DFT results

[PBE] C2 Si1 Ta1 (P6₃mc, hexagonal): formation energy = 0.06 eV per atom
[HSE06@PBE] Nb1 O4 Y1(001) surface (P2/c, monoclinic), thickness t = 7.9 Å: ionization energy = 8.40 eV
[r²SCAN] As1 Cd2 P3 (C2, monoclinic): electron effective mass = 0.29 electron masses
[WC] C2 Ta1 V1(110) surface (P4/mmm, tetragonal), thickness t = 8.6 Å (remark: doubtful: it includes the strain energy of another functional's geometry): surface energy = 1.67 J/m²
[PBE] Ni3In2Bi2 (C2/m), (001) surface, 15.6 Å film: work function = 4.16 eV
[LDA] Cu4 K1 S3 (P4/mmm, tetragonal), I_S center (4-fold site), 1 of 12 replaced (remark: doubtful: it includes the strain energy of another functional's geometry): substitution energy = 0.24 eV
[SevenNet-0 (machine-learned potential)] Si2 Sn1 (I4/mmm, tetragonal), neutral V_Sn center, Sn-rich limit, 27-atom supercell: formation energy = 0.56 eV
[PBE] Cd2 Mg2 Se3 Te1 (Pmm2, orthorhombic), neutral Cd_Te center, vs. pure elements, 32 atoms/cell: formation energy = 2.81 eV
[rev-vdW-DF2] Nb1 Se4 W1 (Cm, monoclinic), 2D sheet, number of layers: 2: work function = 5.53 eV
[PBEsol] cinnabar (HgS) (P3₂21, trigonal), As_S center, 1 of 12 replaced: substitution energy = 1.24 eV
[PBE] Cu1 Ni3 Pt2, (001)-oriented film, film thickness ca. 12 Å, Miller indices {101} referred to the underlying tetragonal lattice (remark: doubtful): work function = 5.28 eV
[r²SCAN] NaCl-type HfC: density of states within about 0.4 eV of the Fermi level = 0.126 states/eV per atom